| formula | symmetry | method | result |
|---|---|---|---|
| PuNaTeSe | R3m, #160 | r2SCAN+rVV10 | site moments (Pu) 4.86 μB; site moments (Te) -0.09 μB; site moments (Se) -0.07 μB |
| YSc2Fe9 | R-3m | r²SCAN | site moments (Y) -0.37 μB; site moments (Sc) -0.70 μB |
| K5Ti2S6 | C2/c | r2SCAN+rVV10 | site moments (Ti) 0.36 μB |
| Na3Mn2PuSe6 | C2/m | r²SCAN | site moments (Mn) 4.18 μB; site moments (Pu) 4.40 μB |
| Mn₈Ta₃Hf | P3m1, #156 | r²SCAN | site moments (Hf) -0.20 μB |
| Co₃FeSc₄ | I4/mmm, #139 | r²SCAN | site moments (Fe) 2.24 μB |
| NiAsO₄ | I4₁md, #109 | r2SCAN+U | site moments (Ni) 1.16 μB |
| Ga₂MgBa₅ | I4/mcm, #140 | r²SCAN | site moments (Ga) 0.05 μB |
| Al₄Fe₃Mn | P4/mmm, #123 | r²SCAN | site moments (Mn) 2.98 μB |
| Mn₃Nb₂Sc | P4/mmm, #123 | r²SCAN | site moments (Sc) -0.23 μB; site moments (Nb) -1.00 μB |
| SnZrSc₂ | P4/mmm, #123 | r²SCAN | site moments (Sc) 0.46 μB; site moments (Zr) 0.74 μB; site moments (Sn) -0.04 μB |
| CrCs₃Se₂S₂ | Fmm2, #42 | r2SCAN+rVV10 | site moments (Cr) 1.11 μB; site moments (Se) -0.04 μB; site moments (S) -0.05 μB |
| NpInRb₂Br₆ | P2₁/c, #14 | r2SCAN+U | site moments (Np) 3.77 μB |
| Co₂BaAsP | I4mm, #107 | r²SCAN | site moments (Co) 0.59 μB |
| Rh₄Ni₂Hf₂B | I4/mmm, #139 | r²SCAN | site moments (Ni) 0.18 μB; site moments (Rh) 0.06 μB |
| V2Co3Rh3 | Pmmm | r²SCAN | site moments (V) -1.12 μB |
| TaTl₆Cl₁₂ | R3̄, #148 | r2SCAN+rVV10 | site moments (Tl) 0.03 μB |
| Al₃EuPb₂O₈ | Pn3̄m, #224 | r²SCAN | site moments (Eu) 5.99 μB |
| Ir₄Ni | R3̄m, #166 | r²SCAN | site moments (Ni) 0.69 μB |
| Ba7In2SbN2 | Cmmm | r2SCAN+rVV10 | site moments (In) 0.10 μB |
| Mn₂₁Ta₂C₆ | Fmm2, #42 | r²SCAN | site moments (Ta) -0.49 μB |
| UCeBa₂O₆ | I4/m, #87 | r2SCAN+U | site moments (Ce) 0.94 μB; site moments (U) -0.90 μB |
| HfVRhAl | F-43m | r²SCAN | site moments (Hf) 0.12 μB; site moments (V) 2.40 μB; site moments (Rh) 0.03 μB |
| AlPtNb₆ | Pm3̄, #200 | r²SCAN | site moments (Nb) 0.07 μB; site moments (Pt) 0.07 μB |